* Li4NpO5 (space group I4/m), neutral missing Li atom, 30-atom cell: PBEsol+U+D4 computed gap between filled and empty levels 2.185 eV
* B5P3AsSb (space group R3m), substitutional S on the P site (site 3 of 3), 1 in 12: r²SCAN+D3(BJ)-ATM+SOC substitution energy 1.7 eV
* (010) BaCu2Sb2Se6 surface (space group P-1), 6.8 Å film: DFT (r2SCAN) electron affinity 4.6 eV
* (110) Ag3CuAl2 surface (space group P4mm), 6.4 Å film: hybrid DFT (HSE06) work function 4.3 eV
* vanadium(III) oxide (V2O3) (space group C2/m): DFT (r2SCAN) energy of formation -2.5 eV/atom; vs experiment: V2O3 (hexagonal, R-3c): formation enthalpy -1218.8 kJ/mol (298 K)
* Pt3In2Sb (space group Cmcm): PET-MAD-S 1.6 (machine-learned potential) shear modulus (Hill average) 42.15 GPa, Young's modulus (Hill average) 113.6 GPa, Poisson's ratio (Hill average) 0.347, longitudinal speed of sound in a polycrystal 3.763 km/s, transverse speed of sound in a polycrystal 1.820 km/s, elastic Debye temperature 223.0 K
* LiTa3O8 (space group P2_1/c): SevenNet-0+D3(BJ) (machine-learned potential) shear modulus (Hill average) 58.26 GPa, Young's modulus (Hill average) 147.5 GPa, highest zone-centre vibration of the computed cell 887.1 cm⁻¹, Poisson's ratio (Hill average) 0.266, longitudinal speed of sound in a polycrystal 4.738 km/s, transverse speed of sound in a polycrystal 2.677 km/s
* Y2LuScO6 (space group P-6m2), neutral missing O atom (next to 3 Sc), 30-atom cell: DFT (r2SCAN) mean outward shift of the defect site's first shell of neighbours 0.068 Å, largest shift of a host atom 0.068 Å
* Zr4PtGa (space group P4/mcc): r²SCAN-L (remark: doubtful: it includes the strain energy of another functional's geometry) energy of formation -0.6 eV/atom
* Ba3Ag2Sn2 (space group C2/m), (010) surface, 9.9 Å film: hybrid DFT (HSE06) density of states within about 0.2 eV of the Fermi level 0.478 states/eV per atom
* K2TiF5 (space group Immm), (100) surface, 8.0 Å film: DFT (PBEsol) electron affinity 1.6 eV
* ordered HfS0.6SeTe0.4 (space group P3m1), neutral S-on-Se antisite (site 5 of 5), 45-atom cell: OFR2 density of states within about 0.4 eV of the Fermi level 0.222 states/eV per atom
* SnTe2 (space group Pa-3), (110) surface, 7.9 Å film: vdW-DF3-opt2 (remark: doubtful: the cells may differ in a second way, such as a distortion that only some of them made, so their differences needn't come from the stated change) electron affinity 4.6 eV
* Mn6Ge2P (space group P-62m), neutral Mn-on-Ge antisite, 27-atom cell, from the pure elements: DFT (r2SCAN) defect formation energy 2.4 eV
* Ag5ZnIn (space group P4/mmm), Mg substituting for In, 1 in 4: DFT (r2SCAN) density of states within about 0.4 eV of the Fermi level 0.305 states/eV per atom
* Ti3S (space group Cmcm), (110) surface, 9.4 Å film: TM density of states within about 0.2 eV of the Fermi level 0.822 states/eV per atom
* Zr2Co2Al (space group Immm): DFT-LDA (remark: doubtful: it includes the strain energy of another functional's geometry) energy of formation -0.5 eV/atom
* CuFeSb, (11-20) surface slab, about 8 Å thick, with Au for the outermost Cu: hybrid DFT (HSE06) (remark: doubtful) work function 4.7 eV
* CaPdIn4 (space group P21/m), neutral Pd vacancy, 24-atom cell, from the pure elements: PET-MAD-S 1.6 (machine-learned potential) defect formation energy 1.6 eV
* TaMoS3Te (space group Imm2), neutral Mo-on-Te antisite, 24-atom cell, from the pure elements: optB88-vdW (remark: doubtful: it includes the strain energy of another functional's geometry) defect formation energy 2.2 eV
* FeNi2 (space group P-62m): DFT (r2SCAN) density of states within about 0.2 eV of the Fermi level 0.868 states/eV per atom, spin polarisation near the Fermi level -68.70 %, largest spin moment on one atom 2.931 μB
* Mg7AgSi4 (space group P-1), close pair: DFT-LDA (remark: doubtful: it includes the strain energy of another functional's geometry) interaction energy of the pair (negative for attraction) 0.100 eV
* Na3Ca3InP4 (space group P6_3mc), substitutional Sr on the Na site, 1 in 12: MS1 (remark: doubtful: it includes the strain energy of another functional's geometry) substitution energy 0.2 eV
* PdNi5 (space group P-6m2): MACE-MPA-0 (machine-learned potential) shear modulus (Hill average) 77.71 GPa, Young's modulus (Hill average) 206.0 GPa, elastic constant C11 317.9 GPa, elastic constant C12 165.3 GPa, elastic constant C13 118.1 GPa, elastic constant C33 334.3 GPa